First-principles data

Calculations on the etch step (*Si)(*SiH)Si(OH)2 + HF(g) → (*SiH)SiF(OH)2 + *SiH (HF breaking the Si-Si back bond; once the site has reacted with 1 H2O) on slab of Si(110) whose top-layer atoms are each capped with one H (1.25 nm² cell) with transition-state theory on rev-vdW-DF2//r2SCAN+rVV10 (remark: r2SCAN+rVV10 missed its lab check on barriers) yield a log10 of the rate of passage through the TS in s⁻¹ per free site from the gas-phase reactant at 1 Torr and 25 °C of -13.0, a log10 of the rate of passage through the TS in s⁻¹ per free site from the gas-phase reactant at 1 Torr and 250 °C of -6.1, a log10 of the rate of passage through the TS in s⁻¹ per free site from the gas-phase reactant at 1 Torr and 600 °C of -2.3, a decadic logarithm of the barrier-crossing rate constant in s⁻¹ from the adsorbed state at 25 °C of -11.2, a decadic logarithm of the barrier-crossing rate constant in s⁻¹ from the adsorbed state at 250 °C of -0.8 and a decadic logarithm of the barrier-crossing rate constant in s⁻¹ from the adsorbed state at 600 °C of 4.8.
Calculations on a Ga atom (bonded to 5 O; 3.60 Å from the defect) at an O vacancy holding one H (charge +1; as H on metal; the missing O was bonded to 2 Ga and 1 Zn; nearest metals Ga at 1.7 Å, Zn at 1.8 Å, Ga at 3.0 Å, Zn at 3.3 Å and Ga at 3.5 Å) in amorphous Ga-Zn mixed oxide with a molar Ga-to-Zn ratio of 2:1 with HSE06 on r2SCAN geometries (remark: such values missed their lab check; a learned potential made the glass; the sign means little, as η is near 1) yield a ⁷¹Ga NMR quadrupolar coupling parameter C_Q of -11.8 MHz.
Calculations on the point defect Sn_La in A-type lanthana (charge -2, spin 1/2, about C1 symmetry, nucleus: O with 1 Sn at 2.31 Å and 3 La at 2.31 to 2.45 Å, 2.31 Å from the atom with the most spin, mean of 2 alike) with DD-PBE0 on HSE06 geometries (remark: this charge is never the stable one) yield a ¹⁷O hyperfine coupling (Axx + Ayy + Azz)/3 of -20.2 MHz, a ¹⁷O anisotropic HFCC A_aniso (A∥ = A_iso + 2A_aniso) of -9.67 MHz, an electric quadrupole interaction constant eQV_zz/h of O-17 of -1.76 MHz and a spin density integrated over the atom's Voronoi cell of 0.081 electrons.
With r2SCAN meta-GGA, we obtain for a Ge dangling bond (backed by three Ge) near the interface of Al2O3 on Ge(001) (0.7 Å into the Ge from interface 1, the upper (001) face of Ge against Al2O3, total charge 0, reaction: Ge-H → bare Ge + H on a nearby anion) (remark: one path at one site in one model; not checked against measurements) an Ea (forward) of 0.05 eV, a reverse activation energy of 1.23 eV and an energy of reaction (final minus initial state) of -1.18 eV.
Calculations on Tc on Ga's site in wurtzite GaN (P63mc) (charge +2, spin 1, about C3v symmetry, nucleus: Ga with 4 N at 1.92 to 2.04 Å, 3.21 Å from the atom with the most spin, mean of 3 alike) with HSE06 hybrid DFT (remark: the isotropic part lacks core polarization) yield an isotropic hyperfine parameter a(⁶⁹Ga) of 32.1 MHz and a dipolar hyperfine coupling T(⁶⁹Ga) (A∥ = A_iso + 2T) of 3.38 MHz.
With DFT-LDA, we obtain for Y,F-codoped polar orthorhombic Hf0.5Zr0.5O2 (Pca2₁) with Y on 12.5% of cation sites and F on 6.25% of anion sites (stress-free, one quasi-random Hf14Zr14Y4O60F4 cell, single domain, axis 1 the long one and 3 along the polarization as counted from fluorite) (remark: not checked against measurements) a second-order elastic constant C11 of 380 GPa, a second-order elastic constant C22 of 384 GPa, a second-order elastic constant C33 of 375 GPa, a second-order elastic constant C23 of 137 GPa, a second-order elastic constant C13 of 128 GPa and a second-order elastic constant C12 of 159 GPa.
Calculations on the surface reaction CH3CH2OH(ads) → CH3CHOH(ads) + H(ads) on Cp-covered Mo(110) (2.3 Cp nm⁻²) (1.75 nm² cell) with optB88-vdW//rev-vdW-DF2 (remark: not checked against measurements) yield a reaction energy at infinite separation of the adsorbed species of -0.34 eV.
With r2SCAN meta-GGA, we obtain for vacancy-assisted Y migration in TiSi (titanium monosilicide) (Pnma) (on Ti's site, paired with a vacancy of Ti, axes b < c < a) (remark: not checked against measurements; activation energies built on it missed their lab check) an Em along [010] of 3.36 eV, an upper bound on the migration barrier for three-dimensional diffusion of 3.87 eV and a highest saddle-point energy for solute jumps, relative to the most stable solute–vacancy pair of 2.95 eV.
With LAK on r2SCAN geometries, we obtain for an O atom (neighbours Ga at 1.85 Å (which has 5 O), Ga at 1.87 Å (4 O), Ga at 1.95 Å (5 O); 2.57 Å from the defect) at an O vacancy holding one H (charge -1; as H on metal; the missing O was bonded to 3 Ga; nearest metals Ga at 1.7 Å, Ga at 1.7 Å, Ga at 2.0 Å, Ga at 3.3 Å and Ga at 3.3 Å) in am-Ga2O3 (remark: such values missed their lab check; a learned potential made the glass; metals trap two of the electrons) a C_Q(¹⁷O) of 4.47 MHz and an EFG asymmetry parameter η of 0.61.
Calculations on the point defect Bi_Mo in MoSi2 (molybdenum disilicide) (I4/mmm) with r2SCAN meta-GGA yield a QTAIM atomic charge q(Bi) of 0.28 e, a Bi magnetic moment of 0 μ_B, a trace of the relaxation volume tensor of 19.5 Å³, a nearest Bi–Si separation of 2.81 Å and a nearest Bi–Mo separation of 3.20 Å.
Calculations on gaseous Ta(OEt)2 (name: diethoxotantalum) with binary-encounter-Bethe (BEB) theory on G0W0 levels//ωB97X-D3(BJ) (remark: not checked against measurements; a ground state's spin is unsure) yield a total electron ionization cross section at 8 eV of 0.701 Å², a total electron ionization cross section at 10 eV of 1.84 Å², a total electron ionization cross section at 12 eV of 3.05 Å², a total electron ionization cross section at 15 eV of 5.40 Å², a total electron ionization cross section at 20 eV of 9.93 Å² and a total electron ionization cross section at 30 eV of 16.1 Å².
Calculations on interstitial H (charge -1; 3.0 Å into the amorphous Hf0.5Zr0.5O2 from the interface; nearest its centre are H at 0.0 Å, Zr at 2.0 Å and Zr at 2.1 Å) in a stack of bilayer of a-Hf0.5Zr0.5O2 on top of a-SiO2 with PBEsol on HSE06 geometries (remark: atoms' shifts narrowly missed their lab check; one small model of the interface) yield a Zr 3d ΔBE due to the defect (initial state, single atom, r = 2.0 Å from the defect centre) of -0.43 eV, a Zr 3d ΔBE due to the defect (initial state, single atom, r = 2.1 Å from the defect centre) of -0.17 eV, a defect-induced O 1s BE shift without final-state effects (mean of 2 atoms 2.3 Å from the defect center, lower signed value of the 2 site types there) of -0.35 eV, a defect-induced ΔEB(O 1s) (initial state, one atom 2.3 Å from the defect center, higher of 2 distinct values there) of -0.27 eV, an O 1s ΔBE due to the defect (initial state, single atom, r = 2.4 Å from the defect centre) of -0.15 eV and a Zr 3d ΔBE due to the defect (initial state, single atom, r = 2.4 Å from the defect centre) of -0.01 eV.
With r2SCAN meta-GGA, we obtain for V_O–F complex near the a-La2O3/a-SiO2 interface (1.8 Å into the amorphous La2O3 from interface 1) (remark: one site in one model; the glass itself may hold the carrier; a lower electronic state wasn't relaxed; includes a wider rearrangement of the stack; the same calculation in HSE06 missed its lab check) a +1/-1 CTL referenced to the VBM of amorphous La2O3 of 3.56 eV.
Calculations on the elementary step Ta(CH3)3Cl2* → Ta(CH2)(CH3)2Cl2* + H* on the Si termination of TaSi2(10-12) at 7.9 nm⁻² Cl precoverage (1.53 nm² cell) with harmonic transition-state theory on r2SCAN+rVV10//rev-vdW-DF2 (remark: the same calculation in rev-vdW-DF2 missed its lab check on clean surfaces' barriers; the surface itself rearranges; counts from the reactant's rearranged layer; the top may be too high, as its layer is in a higher form than the reactant's; may include a further rebuilding of the surface; may be too fast, as any rise to the separated fragments isn't counted) yield a log10(sr) at 300 °C, with sr the reactive sticking coefficient without blocking by the layer of -22.3.
With r2SCAN+rVV10, we obtain for parallel-stacked CdI2-type ZnBr2-on-PtSe2 bilayer, AbC AbC (sites lettered from the bottom, anions in capitals, strained to a common lattice) (remark: not checked against measurements) a VBM relative to the vacuum level above (at 0.10 of the way from Γ to K) of -5.787 eV, a share of the VBM partial charge density in layer 1 from the bottom of 100 %, a share of the VBM partial charge density in layer 2 from the bottom of 0.00 %, an EC − E_vac (vacuum above, CBM at k = Γ + 0.44(M − Γ)) of -4.177 eV, a layer-projected weight of the conduction band minimum (CBM) on layer 1 from the bottom of 98 % and a layer-projected weight of the conduction band minimum (CBM) on layer 2 from the bottom of 2 %.
With LAK on r2SCAN geometries, we obtain for an O atom (bonded to 2 In and 2 Zn; 2.64 Å from the defect) at an O vacancy (charge +2; the missing O was bonded to 1 In and 3 Zn; nearest metals In at 1.9 Å, Zn at 2.2 Å, Zn at 2.6 Å, Zn at 3.0 Å and Zn at 3.3 Å) in amorphous In-Zn mixed oxide with a molar In-to-Zn ratio of 1:1 (remark: such values missed their lab check; a learned potential made the glass; includes a lasting rearrangement of the glass; the sign means little, as η is near 1) a C_Q(¹⁷O) of -1.88 MHz.
Calculations on the reaction Si-N + HBr → Si-Br + H-N of one molecule with one Si-N bond in amorphous Si4O5N2 (at one 1.75 Å bond picked for a low transition state, with the attacked Si bonded to 2 O and 2 N, and the leaving N to 3 Si at angles of 115° and 129° to the bond) with r2SCAN+rVV10 (remark: a learned potential made the glass; the attacked bond doesn't fully break) yield a zero-point energy correction to the transition-state energy relative to the free gas and the empty glass of -0.01 eV and a ZPE correction to the reaction energy (from the gas-phase molecule and pristine glass) of 0.16 eV.
Calculations on the reaction (Cp)* → cyclo[CCHCHCHCH]* + H* on Al-terminated RuAl(100) precovered with 3.7 I per nm² (1.07 nm² cell) with harmonic transition-state theory on optB88-vdW//rev-vdW-DF2 (remark: the same calculation in rev-vdW-DF2 missed its lab check on clean surfaces' barriers) yield a log10 of the forward rate coefficient in s⁻¹ at 200 °C of -8.3, a log10 of the forward rate coefficient in s⁻¹ at 300 °C of -4.6, a log10 of the forward rate coefficient in s⁻¹ at 400 °C of -2.0 and a log10 of the reverse rate constant in s⁻¹ at 300 °C, per site at unit coverages of 0.1.
Calculations on the reaction Si-Si + HCl → Si-Cl + H-Si of one molecule with one Si-Si bond in amorphous Si44O66 cell representing SiOₓ at x = 1.5 (at one 2.3 Å bond picked for a low transition state, with the attacked Si bonded to 2 O and 2 Si, and the leaving Si to 3 O and 1 Si at angles of 107°, 108° and 116° to the bond) with rev-vdW-DF2 on r2SCAN+rVV10 geometries (remark: the same calculation in r2SCAN+rVV10 missed its lab check on reaction energies; the glass is a bond-switching model) yield an E(product) − E(empty glass) − E(free molecule) of -0.19 eV.
Calculations on the etch step NF3(g) → F (on 1 C) + NF2 (near the surface, with no covalent bond to it) (NF3 breaking its N-F bond) on bare diamond(100), with symmetric dimers (2×1) (1.01 nm² cell) with RPBE//r2SCAN+rVV10 (remark: not checked against measurements; its electronic state is in doubt; r2SCAN+rVV10's magnetism here may be an artefact) yield a forward barrier from the adsorbed state of 0.42 eV, an E(TS) − E(separated reactants) of 0.52 eV and an overall forward barrier (maximum energy rise between any two states in reaction order) of 0.52 eV.
Calculations on Zr on Hf's site next to Zr on Hf's site in monoclinic HfO2 (P21/c) (charge -1, spin 1/2, about C1 symmetry, nucleus: Hf with 7 O at 2.04 to 2.26 Å, 3.56 Å from the atom with the most spin) with r2SCAN on HSE06 geometries yield a spin density integrated over the atom's Voronoi cell of 0.012 electrons.
Calculations on the point defect Bi_N in TaN (tantalum mononitride) (P-62m) with RPBE on r2SCAN geometries (remark: not checked against measurements; may not be converged with the cell's size) yield an E_sol(Bi) vs. bulk Bi and N2 of 12.09 eV.
Calculations on the band of the symmetric Hf-Cl stretch of Cl bonded to Hf (mixed with the antisymmetric In-O stretch of OH bonded to three In; one mode per cell) at the reacting site after the step O-H* + HfCl4 → O-HfCl3* + HCl on bixbyite In2O3(111) hydroxylated to 3.4 bridging OH groups per nm² (1.8 nm² cell) with DFT (PBEsol) (remark: the product may have lower forms) yield a mean bond distance of the stretching bonds of 2.405 Å.
Calculations on a Ga atom (bonded to 5 O; to 4 O without the defect; 3.62 Å from the defect) at an O vacancy (charge +2; the missing O was bonded to 3 Ga; nearest metals Ga at 2.2 Å, Ga at 2.3 Å, Ga at 2.3 Å, Ga at 3.4 Å and In at 3.4 Å) in amorphous In-Ga oxide (In:Ga = 1:5) with r2SCAN meta-GGA (remark: such values missed their lab check; a learned potential made the glass) yield a ⁷¹Ga NMR quadrupolar coupling parameter C_Q of -23.8 MHz and an EFG asymmetry parameter η of 0.50.